cubic Rb2TeI6
functional: r2SCAN+rVV10
average volume per atom: 43.1 Å³/atom